DFT results

Ti<sub>2</sub>Ni<sub>3</sub>Cu<sub>3</sub> [R32], neutral antisite Ni on the Ti sublattice, 32-atom simulation cell, with respect to the elemental phases by DFT (PBEsol) → formation energy 2.00 eV